Calculated properties

| compound | space group | system | method | B0 [GPa] | measured |
|---|---|---|---|---|---|
| BaSrPb2O6 | P4/mmm | - | GGA-PBE | 101 | - |
| B2 NiAl | - | - | GGA-PBEsol | 174 | bulk modulus 166 GPa |
| CSi₃O₈ | C2, monoclinic | - | MACE-MPA-0+D3(BJ) (machine-learned potential) | 37 | - |
| cesium lead mercury bromide (Cs₂PbHgBr₆) | P4/mmm, tetragonal | - | PET-OMat-S (machine-learned potential) | 19 | - |
| GaRu2Al | Fm-3m | on the lattice of GaNi2Al | GGA-PBEsol | 375 | - |
| MnFeNi6 | Fm-3m | - | GGA-PBE | 188 | - |
| Mg3Ag2S4 | P-43m | - | GGA-PBEsol | 58 | - |
| indium aluminum phosphide (In₂AlP₃) | P3m1, trigonal | - | PET-OMAD-S (machine-learned potential) | 70 | - |
| ordered Sr₀.₅Ca₀.₅O | P4/mmm, tetragonal | - | r²SCAN | 103 | - |
| sodium titanium arsenide (NaTiAs) | P4/nmm, tetragonal | - | GGA-PBEsol | 45 | - |